Computed values

Compound & Symmetry & Method & Remark & Formation energy [eV/atom] \\
\hline
trigonal Pd₂AlSi₂ & #164 & PBE & doubtful: it includes the strain energy of another functional's geometry & -0.30 \\